Simulation summary

When the interfacial Sb jump in Si(110)/SiO2 (model C, O-Si⁴⁺-O route around site 5, ∠Si-O-Si 129°/154°, strain ε = +2.4%) is calculated with PET-MAD (a learned potential), the formation energy with respect to the atom in crystalline silicon is 3.70 eV and the E_final − E_initial for the jump is -0.667 eV. When Si diffusion along Si⁰-Si⁺-O in SiO2/Si(110) interface model C (entry 47, d_Si-Si = 2.35 Å, ∠Si-O-Si = 141°) at strain ε = +3.2% is calculated with PET-MAD (a learned potential), the formation energy with respect to the atom in crystalline silicon is 4.37 eV and the E_final − E_initial for the jump is -1.96 eV.